First-principles data

Crystal & Space group & System & Method & Remark & Result \\
\hline
V$_2$Co$_3$ intermetallic & I4/mmm & under 8 GPa & AM05 & - & N(E) within ~0.2 eV of E$_F$ 0.998 states/eV per atom; near-E$_F$ spin polarization -19.33 %; highest spin moment of any atom 1.018 Bohr magnetons \\
SrFeGe & P4/nmm & - & DFT-PBEsol & not the ground state & N(E) within ~0.2 eV of E$_F$ 0.852 states/eV per atom; near-E$_F$ spin polarization -55.74 %; G$_H$ 20.99 GPa; Hill Young's modulus E$_H$ 52.08 GPa; elastic constant C$_{11}$ 77.82 GPa; elastic constant C$_{12}$ 24.05 GPa \\
Ta2NbWRu2 & Cmmm & under uniaxial strain of +3% in the [001] direction, other dimensions fixed & optB88-vdW & - & N(E) within ~0.2 eV of E$_F$ 0.712 states/eV per atom \\
AuCu$_4$Ag intermetallic & F$\bar{4}$3m & with the lattice vectors of AuCu$_4$In & r2SCAN+SOC & - & N(E) within ~0.2 eV of E$_F$ 0.315 states/eV per atom \\
ordered Hf$_{0.5}$Zr$_{0.5}$In$_{0.5}$Al$_{0.5}$ & P4mm & - & DFT (LDA) & - & N(E) within ~0.2 eV of E$_F$ 0.743 states/eV per atom; average Fermi velocity 3.941 10⁵ m/s \\
ordered Si$_{0.5}$Ge$_{0.125}$Sn$_{0.375}$ & Pmm2 & biaxially strained by +1.6% in the (010) plane & vdW-DF3-opt1 & - & N(E) within ~0.2 eV of E$_F$ 0.052 states/eV per atom \\
Co$_4$Mn$_3$Fe intermetallic & Im$\bar{3}$m & - & SCAN+rVV10 & - & N(E) within ~0.2 eV of E$_F$ 0.593 states/eV per atom; near-E$_F$ spin polarization 71.28 %; highest spin moment of any atom 3.049 Bohr magnetons \\
Ir$_2$CuAl intermetallic & Fm$\bar{3}$m & - & r2SCAN-L & - & N(E) within ~0.2 eV of E$_F$ 0.946 states/eV per atom; average Fermi velocity 3.870 10⁵ m/s \\
silver vanadium germanide (AgVGe) & P4/nmm & - & DFT-r2SCAN & - & N(E) within ~0.2 eV of E$_F$ 0.791 states/eV per atom; directionally averaged bare plasma frequency 3.788 eV; ab-plane unscreened plasma frequency 4.294 eV; intraband plasma energy for polarisation parallel to the c axis 2.485 eV; ρ × λ (directional average) 12.78 10⁻¹⁶ Ω m²; ab-plane ρ × λ 10.47 10⁻¹⁶ Ω m² \\
TiRhCu intermetallic & C2/c & biaxially strained by +4.5% in the (010) plane & DFT-PBEsol & - & N(E) within ~0.2 eV of E$_F$ 0.547 states/eV per atom; energy relative to the unstrained structure 54.83 meV per atom; ⟨σ$_∥$⟩ (tension positive) 13.35 GPa \\
niobium tungsten titanium carbide (NbW$_2$TiC$_4$) & Cmm2 & - & DFT-r2SCAN & - & N(E) within ~0.2 eV of E$_F$ 0.644 states/eV per atom \\
NiGaAs & P4/nmm & - & DFT (LDA) & - & N(E) within ~0.2 eV of E$_F$ 0.407 states/eV per atom \\
Pt2CuAl & P4/mmm & - & TPSS & - & N(E) within ~0.2 eV of E$_F$ 0.195 states/eV per atom; average Fermi velocity 6.370 10⁵ m/s \\
Zn$_3$Ag intermetallic & Cmmm & with the lattice vectors of Cd$_3$Ag & DFT (LDA) & - & N(E) within ~0.2 eV of E$_F$ 0.331 states/eV per atom; average Fermi velocity 10.18 10⁵ m/s \\
Ru2CoAl3 & P-3m1 & - & rSCAN & - & N(E) within ~0.2 eV of E$_F$ 0.624 states/eV per atom \\
NiPtH6 & R-3 & - & DFT-HSE06 & - & N(E) within ~0.2 eV of E$_F$ 0.125 states/eV per atom \\
Cd$_3$Zn$_2$Al intermetallic & Cmmm & - & r2SCAN+D3(BJ)-ATM+SOC & - & N(E) within ~0.2 eV of E$_F$ 0.266 states/eV per atom \\
CrMoPd$_8$ intermetallic & P4/m & - & WC & not the ground state & N(E) within ~0.2 eV of E$_F$ 0.931 states/eV per atom; near-E$_F$ spin polarization 14.76 %; highest spin moment of any atom 2.764 Bohr magnetons \\
delta′-NbN & P63/mmc & +1.5% uniaxial strain along [1-100], other dimensions held & DFT-HSE06 & - & N(E) within ~0.2 eV of E$_F$ 0.132 states/eV per atom; energy relative to the unstrained structure 4.885 meV per atom; uniaxial tensile stress (negative in compression) 9.730 GPa \\
yttrium platinum gallium silicide (Y$_3$PtGa$_3$Si$_2$) & P$\bar{6}$2m & - & r2SCAN+SOC & - & N(E) within ~0.2 eV of E$_F$ 0.411 states/eV per atom \\
calcium rhodium aluminum silicide (CaRhAl$_4$Si$_2$) & P4/mmm & - & DFT-r2SCAN & - & N(E) within ~0.2 eV of E$_F$ 0.174 states/eV per atom \\
MoCu4 & I4/m & on the lattice of MoNi4 & DFT-r2SCAN & - & N(E) within ~0.2 eV of E$_F$ 0.852 states/eV per atom; directionally averaged bare plasma frequency 3.493 eV; ab-plane unscreened plasma frequency 3.280 eV; intraband plasma energy for polarisation parallel to the c axis 3.884 eV; ρ × λ (directional average) 11.83 10⁻¹⁶ Ω m²; ab-plane ρ × λ 12.90 10⁻¹⁶ Ω m² \\
γ-MoC & P-6m2 & +2% biaxial strain in the (0001) plane, other dimensions held & DFT-HSE06 & - & N(E) within ~0.2 eV of E$_F$ 0.165 states/eV per atom; average Fermi velocity 6.155 10⁵ m/s; energy relative to the unstrained structure 22.87 meV per atom; ⟨σ$_∥$⟩ (tension positive) 17.17 GPa \\
YHfB4 & Immm & - & mBEEF & - & N(E) within ~0.2 eV of E$_F$ 0.189 states/eV per atom \\